When the W2TiVO8 (010) surface (Imm2, No. 44) (10.1 Å film) is calculated with hybrid DFT (HSE06), the computed band gap is 0.00 eV.
When the (100) surface of CoPdNi2 (I-4m2) (7.1 Å film) is calculated with DFT (r2SCAN), the density of states within about 0.2 eV of the Fermi level is 1.063 states/eV per atom, the spin polarisation near the Fermi level is -75.77 % and the largest spin moment on one atom is 2.164 μB.
When CrIrAl2 (Fm-3m) is calculated with DFT (r2SCAN), the magnetic moment is 0.81 μB/atom.
When Pb substituting for Ag (site 1 of 2) in Ag2ZnSiS4 (Pc) (1 in 8) is calculated with DFT (r2SCAN), the lattice constant a is 6.415 Å, the lattice constant b is 6.524 Å, the lattice constant c is 10.26 Å, the mean distance from the doped site to its 4 nearest neighbours is 2.950 Å and the change in volume per atom is 2.009 %.
When Zn2Si (Fm-3m, No. 225) is calculated with DFT (PBEsol), the density of states within about 0.4 eV of the Fermi level is 0.267 states/eV per atom, the shear modulus (Hill average) is 32.14 GPa, the Young's modulus (Hill average) is 85.45 GPa, the elastic constant C11 is 116.5 GPa, the elastic constant C12 is 66.92 GPa and the elastic constant C44 is 38.21 GPa.
We ran DFT (PBEsol) on the SrZnSn2 (110) surface (P21/m, No. 11) (9.8 Å film) (remark: doubtful: the cells may differ in a second way, such as a distortion that only some of them made, so their differences needn't come from the stated change) and found that its density of states within about 0.2 eV of the Fermi level is 0.376 states/eV per atom.
We ran hybrid DFT (HSE06) on the FeIr2Pd (11-20) surface (R-3m, No. 166) (4.0 Å film) (remark: doubtful) and found that its work function is 4.38 eV.
We ran r2SCAN+SOC on Sb substituting for Ge (4-fold site) in Ti4Pt3NiGe4 (P-4m2) (1 in 16) (remark: doubtful: it includes the strain energy of another functional's geometry) and found that its substitution energy is 0.79 eV.
When Nb2TaMo5W (Cm, No. 8) is calculated with DFT (PBEsol), the volume is 16.0 Å³/atom.
When a neutral W vacancy (site 2 of 2) in NbW2SnS8 (P3m1) (36-atom cell) is calculated with HSE12s+SOC, the density of states within about 0.4 eV of the Fermi level is 0.204 states/eV per atom.
We ran DFT (PBEsol) on Se substituting for Cl (site 1 of 2) in CaHCl2 (P-1) (1 in 20) and found that its net spin moment of the cell is 1 μB and its largest spin moment on one atom is 0.671 μB.
When TaTi9Rh6 (Cm, No. 8) (far pair) is calculated with DFT (r2SCAN), the density of states within about 0.4 eV of the Fermi level is 0.807 states/eV per atom and the interaction energy of the pair (negative for attraction) is -0.664 eV.